First-principles data

MS2 predicts that LiZrIrSn in F4̄3m has an orientationally averaged effective hole mass (harmonic average) of 0.655 mₑ. PBEsol gives PdZnF₄ in I4̄ (remark: doubtful) an orientationally averaged effective hole mass (harmonic average) of 4.466 mₑ. r2SCAN gives Rb₂PdH₆ in Fm3̄m (remark: doubtful) an orientationally averaged effective hole mass (harmonic average) of 4.013 mₑ. WC gives Ca₄AsSeSCl in I4̄m2 (remark: doubtful) an orientationally averaged effective hole mass (harmonic average) of 0.502 mₑ.